DFT results

[PBEsol] NaRhTe2 (P-3m1): G_VRH = 24.39 GPa, Young's modulus E in the Hill approximation = 62.36 GPa, C11 = 106.1 GPa, C12 = 36.41 GPa, C13 = 31.08 GPa, C33 = 47.97 GPa
[WC] Ba2SrAs2O8 (R-3m, rhombohedral): CBM effective mass = 0.40 m0